Computed values

With SG4, we obtain for a neutral Si vacancy (site 3 of 3) in ZrCoSi3 (Cmmm) (50-atom cell) a density of states within about 0.4 eV of the Fermi level of 0.392 states/eV per atom. With GGA-PBEsol, we obtain for a neutral Ta vacancy (V_Ta) (site 2 of 2) in Pt1 Ta1 (Pmma) (24-atom simulation cell) a density of states within about 0.4 eV of the Fermi level of 0.610 states/eV per atom. With HSE, we obtain for Co2NiPd2Pt5Cu6 (P1) a density of states within about 0.4 eV of the Fermi level of 0.362 states/eV per atom, a spin polarisation near the Fermi level of -10.63 % and a largest spin moment on one atom of 2.435 μB. With HSE12, we obtain for Ni2 Se4 Zn1 (I4_1/amd) a density of states within about 0.4 eV of the Fermi level of 0.444 states/eV per atom. With EV93, we obtain for Ru3 Si2 W1 (P4/mmm) a density of states within about 0.4 eV of the Fermi level of 0.408 states/eV per atom. Calculations on Fe1 Ta6 V1 (I4/mmm) with r²SCAN yield a density of states within about 0.4 eV of the Fermi level of 0.980 states/eV per atom. With r²SCAN+rVV10, we obtain for Mn1 Pt6 Y1 (P4/mmm) a density of states within about 0.4 eV of the Fermi level of 0.693 states/eV per atom, a spin polarisation near the Fermi level of 6.59 % and a largest spin moment on one atom of 4.211 μB. With MS-B86bl, we obtain for P4 Sn3 (R-3m) a density of states within about 0.4 eV of the Fermi level of 0.234 states/eV per atom. With optB88-vdW, we obtain for Ga1 Ge2 Si13 W8 (Cm) (intermediate pair) a density of states within about 0.4 eV of the Fermi level of 0.205 states/eV per atom. Calculations on Ag2 Al1 Pd2 (I4/mmm) with GGA-PBEsol yield a density of states within about 0.4 eV of the Fermi level of 0.282 states/eV per atom. Calculations on a neutral N vacancy (V_N) (next to 3 Ta, 1 Ti and 2 Zr) in N4 Ta2 Ti1 Zr1 (Pmm2) (32-atom simulation cell) with r²SCAN+SOC yield a density of states within about 0.4 eV of the Fermi level of 0.360 states/eV per atom. Calculations on an Y substitutional on La (Y_La) (site 2 of 2) in La6 P1 Sb5 (C2/m) (1/18 substitution) with AM05 yield a density of states within about 0.4 eV of the Fermi level of 0.218 states/eV per atom.